HSE06 on r2SCAN geometries predicts that MgZnO$_{2}$(Pmc21):Ga_Zn 6.25%, 1.3×10²¹ cm⁻³ (ordered alloy, periodic array of neutral dopants, at the undoped r2SCAN lattice, no spin-orbit coupling) (remark: not checked against measurements) has a Fermi level above the conduction band edge (undoped host with as many electrons in jellium) of 1.144 eV.

r2SCAN+rVV10 predicts that the reaction La-O + HF → La-F + H-O of one molecule with one La-O bond in La$_{2}$Hf$_{2}$O$_{7}$ in non-crystalline form (at one 2.58 Å bond picked as typical, with the attacked La bonded to 9 O, and the leaving O to 2 Hf and 2 La at angles of 92°, 98° and 140° to the bond) (remark: a learned potential made the glass; other bonds change too; the molecule falls apart with no barrier; the attacked bond doesn't fully break) has a zero-point correction to the reaction energy (from the free gas and the empty glass) of 0.10 eV.

transition-state theory on ωB97M-V//PBE0-D3(BJ) predicts that the gas-phase reaction AlMe2Et → AlHMe2 + C2H4 (remark: not checked against measurements) has a log10 of the high-pressure rate constant in s⁻¹ (200 °C) of -2.7, a log10 of the high-pressure rate constant in s⁻¹ (300 °C) of -0.1 and a log10 of the high-pressure rate constant in s⁻¹ (400 °C) of 1.8.

HISS predicts that carbon substituting for lanthanum in A-lanthanum sesquioxide (net spin 2 μB at charge +3 and 1 μB at charge +2) (remark: the same atoms are lower as another defect; from an extrapolated curve; such barriers missed their lab check, and real ones can be far lower) has a classical capture barrier from the configuration-coordinate curves (electron capture at charge +3) of 2.46 eV.

r²SCAN predicts that an O atom (bonded to 1 In, 1 Ga and 1 Zn at 1.85 to 2.27 Å) in amorphous In-Ga-Zn oxide (In:Ga:Zn = 1:2:1) (defect-free, quenched sample 6) (remark: such values missed their lab check; a learned potential made the glass) has a quadrupole coupling C_Q of ¹⁷O of 5.32 MHz and a field-gradient asymmetry η of 0.88.

HSE06 on r2SCAN geometries gives interstitial silver diffusion in titanium aluminum nitride (Ti$_{2}$AlN) (P6$_{3}$/mmc) (remark: not checked against measurements; a hybrid on so coarse a k-mesh is unreliable in a metal) a migration barrier (within the (001) plane) of 0.14 eV.

harmonic transition-state theory on r2SCAN+rVV10//rev-vdW-DF2 predicts that CN(ads) → C(ads) + N(ads) on Pt(111) (remark: the same calculation in rev-vdW-DF2 missed its lab check on barriers; the saddle has no imaginary mode on a rigid slab; a much lower path may exist) has a log10 of the forward rate constant in s⁻¹ (200 °C) of -3.0, a log10 of the forward rate constant in s⁻¹ (300 °C) of -0.3, a log10 of the forward rate constant in s⁻¹ (400 °C) of 1.5 and a log10 of the backward rate constant in s⁻¹ (300 °C, per site at unit coverages) of -2.4.

r2SCAN-D4/SMD//B3LYP-D4 with no outer waters predicts that the aqueous conversion of [VF4(OH)(H2O)]⁻ (octahedral, doublet) to [VF4(OH)]⁻ (trigonal bipyramidal, doublet) (balanced by liquid water) (remark: not checked against measurements) has a standard Gibbs energy change at 25 °C of 3.5 kJ/mol.